isolated neutral Cu–W atom pair, lowest state identified, spin-unrestricted SCF
functional: scalar-relativistic Hartree-Fock
remark: unlike r2SCAN's
net number of unpaired spins (0.35 Å apart): 3
net number of unpaired spins (0.5 Å apart): 1

zinc-blende Si0.5Ge0.5, O_i–B_Si center, an ordered alloy, charge -1, atom: Ge with 1 O at 1.81 Å, 1 B at 2.09 Å and 2 Si at 2.41 Å, 1.8 Å from the defect
functional: r2SCAN ΔSCF
remark: such values missed their lab check; one k-point can split like atoms by about 0.3 eV; it made Ge-O's shifts about four times too small
core-level Ge 2p binding-energy shift (relative to the perfect crystal): -0.03 eV

SiHN(C(CH3)(NCH(CH3)2))(CH(CH3)2) adsorbed on the Cu(111) surface
functional: r2SCAN+rVV10//rev-vdW-DF2
remark: the same calculation in rev-vdW-DF2 missed its lab check
formation energy (against CH4(g), NH3(g), SiH4(g) and H2(g)): 6.12 eV

uncovered Mo(110) compared with a SiOCH surrogate, methylated amorphous SiO2 carrying 2.8 Si-bound CH3 and 1.4 OH per nm², initial uptake of MoCl5 after the inhibitor 3-hexyne (100 Pa; a layer with a one-molecule gap in each cell wherever it stays), precursor gas at 10 Pa
functional: transition-state theory on optB88-vdW//r2SCAN+rVV10 (no better than guessing on published processes)
remark: r2SCAN+rVV10 missed its lab check on sticking probabilities; first steps on ideal surfaces, not a film's selectivity; one patch of a glass that a learned potential made; the slab may have a lower form; this approach missed its lab check on selectivity; uptake on Mo(110) may be too high
log10 of the uptake rate on Mo(110) over that on SiOCH (250 °C): 2.3
log10 of the uptake rate on Mo(110) over that on SiOCH (400 °C): 2.9
log10 of the uptake rate on Mo(110) over that on SiOCH (550 °C): 3.2

amorphous Al2O3 with 7.2 OH per nm², Mo(CO)6 adsorbed on a full inhibitor layer of isopropanol (bound by iPrOH + OH* → C3H7O* + H2O; 3.6 per nm²), 1.11 nm² cell
functional: rev-vdW-DF2//r2SCAN+rVV10
remark: not checked against measurements; one patch of a glass that a learned potential made; the slab has a lower form
molecular adsorption energy (negative if bound): -0.33 eV

Σ97 (978)[11-2] symmetric tilt grain boundary in bcc Ta
functional: r²SCAN
remark: may depend on the cell's size
shortest Ta-Ta distance: 2.55 Å

MoSi2 [I4/mmm], Ni_Si, chemical potentials bounded by the elemental phases or spontaneous vacancy formation, competing compounds not considered
functional: optB86b-vdW on r2SCAN geometries
remark: not checked against measurements; may not be converged with the cell's size
solution energy (Mo-rich, Ni from bulk Ni): 0.76 eV
solution energy (Si-rich, Ni from bulk Ni): 1.45 eV

gas-phase abstraction Ru(EtCp)(dmpd) + OH → Ru(CH3C(CH2)CHC(CH2)CH2)(EtCp) + H2O, dmpd: 2,4-dimethylpentadienyl
functional: r2SCAN-D4//ωB97X-D3(BJ)
remark: the same calculation in ωB97M-V missed its lab check on transition metals' reaction enthalpies
reaction enthalpy at 298 K: -98.4 kJ/mol

Ca-substituted Pbca Hf0.5Zr0.5O2 (antipolar orthorhombic), Ca/(all cations) = 3.12%, compensating O vacancy site fraction = 1.56%, ε_xx = ε_yy = 0% referred to the polar phase's (111) plane, this phase's own lowest-energy orientation, one SQS realization, Zr16Hf15CaO63
functional: HSE06 on r2SCAN+rVV10 geometries
remark: not checked against measurements
calculated band gap (counting any defect levels): 5.42 eV

CH3CO* → CH2CO* + H* on Rh(111)
functional: harmonic transition-state theory on rev-vdW-DF2
remark: this method missed its lab check on barriers
log10 of the forward rate constant in s⁻¹ (200 °C): 5.7
log10 of the forward rate constant in s⁻¹ (300 °C): 6.8
log10 of the forward rate constant in s⁻¹ (400 °C): 7.6
log10 of the backward rate constant in s⁻¹ (300 °C, per site at unit coverages): 7.9

the aqueous equilibrium [Mn(H2O)6]²⁺ + C3H3N2⁻ ⇌ [Mn(C3H4N2)(OH)(H2O)4]⁺ + H2O, ligand, in any protonation state: imidazole
functional: ωB97M-V/SMD//B3LYP-D4 with 12 explicit outer waters
remark: this method missed its lab check; the method's mean absolute error on like measurements is 1.8 log units
log10 of the binding constant at 25 °C: 9.9
standard Gibbs energy of reaction at 25 °C: -56.3 kJ/mol

gas-phase reaction Ta(O)Et3 → Ta(O)HEt2 + C2H4
functional: ωB97M-V
magnitude of the transition state's imaginary frequency: 82 cm-1
C-H distance in the transition state (breaking bond): 1.998 Å
Ta-C distance in the transition state (breaking bond): 2.486 Å
Ta-H distance in the transition state (forming bond): 1.788 Å